Computed values

HISS run on near-interface H_i at the In0.5Ga0.5As(110)/Al2O3 interface, 0.3 Å into the amorphous Al2O3 from interface 2, the lower (110) face of In0.5Ga0.5As against Al2O3, bonded to 1 As at charge +1, bonded to 1 Al + 1 Ga at charge -1 (remark: one site in one model; includes a wider rearrangement of the stack; the same calculation in HSE06 missed its lab check) finished: transition level above valence band of In0.5Ga0.5As (+1/-1) = 0.74 eV